DFT results

AuPd$_{2}$Mg$_{6}$ [P4$_{2}$/mnm] was studied in DFT (r2SCAN), where its plasma frequency equals 5.29 eV, its rms Fermi velocity equals 8.38 ×10⁵ m/s, its resistivity times mean free path equals 15.5 ×10⁻¹⁶ Ω m², its lowest plasma frequency equals 5.02 eV, its highest plasma frequency equals 5.79 eV and its resistivity times mean free path along best axis equals 13.1 ×10⁻¹⁶ Ω m².

LaTiBi3 [Pbcm] was studied in r2SCAN+rVV10, where its plasma frequency equals 3.61 eV, its rms Fermi velocity equals 5.77 ×10⁵ m/s, its resistivity times mean free path equals 25.4 ×10⁻¹⁶ Ω m², its lowest plasma frequency equals 1.04 eV, its highest plasma frequency equals 4.67 eV and its resistivity times mean free path along best axis equals 16.7 ×10⁻¹⁶ Ω m².

SnAg$_{3}$ [Pm-3m] was studied in DFT (r2SCAN), where its plasma frequency equals 8.16 eV, its rms Fermi velocity equals 12.7 ×10⁵ m/s and its resistivity times mean free path equals 9.57 ×10⁻¹⁶ Ω m².

Within DFT (r2SCAN), Zn$_{2}$YSi$_{2}$ [I4/mmm] is found to have a plasma frequency of 5.85 eV, a rms Fermi velocity of 8.66 ×10⁵ m/s, a resistivity times mean free path of 12.9 ×10⁻¹⁶ Ω m², a lowest plasma frequency of 4.89 eV, a highest plasma frequency of 7.41 eV and a resistivity times mean free path along best axis of 8.18 ×10⁻¹⁶ Ω m².

ZrCu$_{3}$Se$_{4}$ [Amm2] was studied in DFT (r2SCAN), where its plasma frequency equals 2.64 eV, its rms Fermi velocity equals 3.40 ×10⁵ m/s, its resistivity times mean free path equals 25.1 ×10⁻¹⁶ Ω m², its lowest plasma frequency equals 2.50 eV, its highest plasma frequency equals 2.86 eV and its resistivity times mean free path along best axis equals 21.3 ×10⁻¹⁶ Ω m².

Within DFT (r2SCAN), Co$_{8}$BaP$_{4}$ [I4/m] is found to have a plasma frequency of 1.79 eV, a rms Fermi velocity of 1.63 ×10⁵ m/s, a resistivity times mean free path of 27.3 ×10⁻¹⁶ Ω m², a lowest plasma frequency of 1.44 eV, a highest plasma frequency of 2.34 eV and a resistivity times mean free path along best axis of 16.6 ×10⁻¹⁶ Ω m².

Within DFT (r2SCAN), Rh$_{4}$Si$_{3}$As [Pm] is found to have a plasma frequency of 3.40 eV, a rms Fermi velocity of 5.84 ×10⁵ m/s, a resistivity times mean free path of 26.5 ×10⁻¹⁶ Ω m², a lowest plasma frequency of 1.65 eV, a highest plasma frequency of 5.16 eV and a resistivity times mean free path along best axis of 12.4 ×10⁻¹⁶ Ω m².

Within DFT (r2SCAN), Pd$_{4}$MoTi$_{5}$ [P4/mmm] is found to have a plasma frequency of 3.64 eV, a rms Fermi velocity of 2.99 ×10⁵ m/s, a resistivity times mean free path of 12.0 ×10⁻¹⁶ Ω m², a lowest plasma frequency of 2.86 eV, a highest plasma frequency of 3.98 eV and a resistivity times mean free path along best axis of 10.2 ×10⁻¹⁶ Ω m².

Within DFT (r2SCAN), ZnCaSr$_{3}$ [C2/m] is found to have a plasma frequency of 1.52 eV, a rms Fermi velocity of 2.30 ×10⁵ m/s, a resistivity times mean free path of 56.0 ×10⁻¹⁶ Ω m², a lowest plasma frequency of 0.92 eV, a highest plasma frequency of 1.77 eV and a resistivity times mean free path along best axis of 40.3 ×10⁻¹⁶ Ω m².

ZnRuMg [Imma] was studied in DFT (r2SCAN), where its plasma frequency equals 5.20 eV, its rms Fermi velocity equals 6.07 ×10⁵ m/s, its resistivity times mean free path equals 11.6 ×10⁻¹⁶ Ω m², its lowest plasma frequency equals 4.58 eV, its highest plasma frequency equals 5.58 eV and its resistivity times mean free path along best axis equals 9.34 ×10⁻¹⁶ Ω m².

Within DFT (r2SCAN), Ca$_{4}$SrBa [P2/m] is found to have a plasma frequency of 1.26 eV, a rms Fermi velocity of 1.92 ×10⁵ m/s, a resistivity times mean free path of 67.7 ×10⁻¹⁶ Ω m², a lowest plasma frequency of 1.12 eV, a highest plasma frequency of 1.40 eV and a resistivity times mean free path along best axis of 58.0 ×10⁻¹⁶ Ω m².

Within DFT (r2SCAN), Ga$_{4}$Au$_{2}$Na [Pnma] is found to have a plasma frequency of 4.17 eV, a rms Fermi velocity of 7.22 ×10⁵ m/s, a resistivity times mean free path of 21.5 ×10⁻¹⁶ Ω m², a lowest plasma frequency of 3.35 eV, a highest plasma frequency of 5.19 eV and a resistivity times mean free path along best axis of 14.4 ×10⁻¹⁶ Ω m².

Ta$_{2}$YbBa$_{3}$O$_{9}$ [P-3m1] was studied in DFT (r2SCAN), where its plasma frequency equals 0.55 eV, its rms Fermi velocity equals 1.18 ×10⁵ m/s, its resistivity times mean free path equals 296 ×10⁻¹⁶ Ω m², its lowest plasma frequency equals 0.55 eV, its highest plasma frequency equals 0.57 eV and its resistivity times mean free path along best axis equals 286 ×10⁻¹⁶ Ω m².

Within DFT (r2SCAN), Sr6Rh2Pd [P-31m] is found to have a plasma frequency of 2.61 eV, a rms Fermi velocity of 4.71 ×10⁵ m/s, a resistivity times mean free path of 34.5 ×10⁻¹⁶ Ω m², a lowest plasma frequency of 2.29 eV, a highest plasma frequency of 3.16 eV and a resistivity times mean free path along best axis of 24.8 ×10⁻¹⁶ Ω m².

Within r2SCAN+rVV10, EuIn$_{2}$P$_{2}$ [#194] is found to have a plasma frequency of 0.46 eV, a rms Fermi velocity of 2.64 ×10⁵ m/s, a resistivity times mean free path of 666 ×10⁻¹⁶ Ω m², a lowest plasma frequency of 0.45 eV, a highest plasma frequency of 0.47 eV and a resistivity times mean free path along best axis of 603 ×10⁻¹⁶ Ω m².

Within DFT (r2SCAN), Al$_{3}$ZnAg$_{3}$ [R3m] is found to have a plasma frequency of 6.58 eV, a rms Fermi velocity of 11.6 ×10⁵ m/s, a resistivity times mean free path of 13.8 ×10⁻¹⁶ Ω m², a lowest plasma frequency of 6.40 eV, a highest plasma frequency of 6.66 eV and a resistivity times mean free path along best axis of 13.7 ×10⁻¹⁶ Ω m².